First-principles data

Calculations on pyrochlore Pb2Ta2O7 with r2SCAN meta-GGA yield a volume of 14 Å³/atom. With r²SCAN+D3(BJ), we obtain for InAlTeSe2 [Cm, #8] a volume of 28 Å³/atom.